Calculated properties

Task: estimate the r²SCAN + Landauer transport result for the Σ43 (335)[1-10] symmetric tilt grain boundary in rock-salt TiC (remark: this method missed its lab check on pure metals' clean boundaries).
Answer: specific resistance 20.3 fΩ m², mean electron reflection probability 87.0 % and Landauer conductance per area 0.04290 ×10¹⁵ S/m²

Task: estimate the r²SCAN + Landauer transport result for the asymmetric 34.3° tilt grain boundary about [110], (-6 6 5)/(1 -1 -3) in CsCl-type NiAl (remark: this method missed its lab check on pure metals' clean boundaries; a lower structure may exist).
Answer: specific resistance 0.876 fΩ m², mean electron reflection probability (incident from the (-6 6 5) grain) 49.1 %, mean electron reflection probability (incident from the (1 -1 -3) grain) 46.5 % and Landauer conductance per area 0.5456 ×10¹⁵ S/m²

Task: estimate the LAK + Landauer transport result for the intrinsic stacking fault on (1 1 1) with displacement vector 1/6[1 1 -2] in fcc Ir (remark: the same calculation in r2SCAN missed its lab check).
Answer: specific resistance 0.137 fΩ m², mean electron reflection probability 20.4 % and Landauer conductance per area 1.483 ×10¹⁵ S/m²

Q: What does r²SCAN + Landauer transport give for the bcc Mo(110) / 12.5 C atoms per nm² / bcc Mo(110) junction (listed from the bottom up, close-packed rows parallel) (remark: this method missed its lab check on sharp joins of pure metals; an idealized interface; a lower structure may exist)?
A: The specific resistance is 1.38 fΩ m², the mean electron reflection probability is 61.5 % and the Landauer conductance per area is 0.4453 ×10¹⁵ S/m².

Task: estimate the PBEsol + Landauer transport result for the N-terminated rock-salt TiN(111) / bcc W(110) junction (layers bottom-up, 9:10 surface cells, max. strain 0.9%, close-packed directions parallel) (remark: the same calculation in r2SCAN missed its lab check on sharp joins of pure metals; an idealized interface).
Answer: specific resistance 1.42 fΩ m², mean electron reflection probability (incident from the lower TiN) 67.9 %, mean electron reflection probability (incident from the upper W) 52.7 % and Landauer conductance per area 0.4243 ×10¹⁵ S/m²

Q: What does LAK + Landauer transport give for the metal/barrier/metal stack of fcc Ir(111), 4 atomic planes of NaCl-structure HfN(001), and fcc Ir(111) (written from the bottom layer up, lattice-matched with 5:3:5 surface cells, strains up to 2.7%, close-packed rows misoriented by 14° at the lower interface and 14° at the upper, upper lead in the same crystal orientation as the lower) (remark: the same calculation in r2SCAN missed its lab check on sharp joins of pure metals; an idealized interface)?
A: The specific resistance is 29.1 fΩ m², the mean electron reflection probability is 98.2 % and the Landauer conductance per area is 0.03369 ×10¹⁵ S/m².

Task: estimate the PBEsol + Landauer transport result for the Ru/Rh interphase boundary with (0001)_hcp and (111)_fcc contact planes (the lowest in energy of 3 small samples, listed from the bottom up, strained by up to 0.3%, close-packed rows parallel, with about 25% of the atoms exchanged at random between the two interfacial planes) (remark: the same calculation in r2SCAN missed its lab check on sharp joins of pure metals; the mixing is imposed, and needn't be stable).
Answer: specific resistance 0.306 fΩ m², mean electron reflection probability (incident from the lower Ru) 28.8 %, mean electron reflection probability (incident from the upper Rh) 44.9 % and Landauer conductance per area 1.203 ×10¹⁵ S/m²

Q: What does LAK + Landauer transport give for the C11b MoSi2(110) / about 5 Å of melt-quenched TaN / C11b MoSi2(110) junction (3 small samples computed, value for the lowest in energy, bottom layer written first and top layer last, close-packed atomic rows parallel) (remark: the same calculation in r2SCAN missed its lab check on sharp joins of pure metals; a learned potential made the glass; sensitive to the cell, as the crystal has few channels)?
A: The specific resistance is 29.7 fΩ m², the mean electron reflection probability is 75.7 % and the Landauer conductance per area is 0.02551 ×10¹⁵ S/m².

Task: estimate the PBEsol + spin-orbit coupling + Landauer transport result for bcc-W ATGB Σ3 (55-1)/(117) (tilt axis [1-10]) (remark: the same calculation in r2SCAN missed its lab check).
Answer: specific resistance 1.74 fΩ m², mean electron reflection probability (incident from the (55-1) grain) 56.2 %, mean electron reflection probability (incident from the (117) grain) 59.2 % and Landauer conductance per area 0.3323 ×10¹⁵ S/m²

Q: What does r²SCAN + Landauer transport give for the (211) twin boundary in C11b MoSi₂ (remark: this method missed its lab check on pure metals' clean boundaries; sensitive to the cell, as the crystal has few channels)?
A: The specific resistance is 8.96 fΩ m², the mean electron reflection probability is 51.3 % and the Landauer conductance per area is 0.05728 ×10¹⁵ S/m².

Q: What does r²SCAN + Landauer transport give for the Σ21 (111) twist grain boundary in fcc Al (remark: this method missed its lab check)?
A: The specific resistance is 0.273 fΩ m², the mean electron reflection probability is 27.6 % and the Landauer conductance per area is 1.013 ×10¹⁵ S/m².

Q: What does PBEsol + Landauer transport give for an hcp Re bicrystal boundary of symmetric tilt type, GB plane (10-13), tilt axis [1-210] (remark: the same calculation in r2SCAN missed its lab check)?
A: The specific resistance is 0.519 fΩ m², the mean electron reflection probability is 42.3 % and the Landauer conductance per area is 0.8152 ×10¹⁵ S/m².